Within LAK on r2SCAN+rVV10 geometries, Nb-substituted 2H-MoTe2 (P63/mmc, 12.5% of the Mo sublattice, 1.6×10²¹ dopants/cm³) (bulk layered structure, periodically repeated neutral impurities, r2SCAN+rVV10 lattice of the pure host, spin-orbit coupling not included) (remark: not checked against measurements) is found to have an energy of the minority-spin conduction band edge relative to the majority-spin edge of 0.038 eV.